DFT results

[DD-PBE0 on HSE06 geometries] rutile SnO2, complex formed by a Zn-for-Sn substitution and a F-for-O substitution (ZnSn–FO), charge 0, spin 1/2, about Cs symmetry, nucleus: Sn with 6 O at 2.06 to 2.07 Å, 4.81 Å from the atom with the most spin, mean of 2 alike (remark: the isotropic part lacks core polarization): isotropic component of the tin-119 hyperfine tensor = 11.9 MHz, axial component b of the tin-119 hyperfine tensor (A∥ = A_iso + 2b) = -0.81 MHz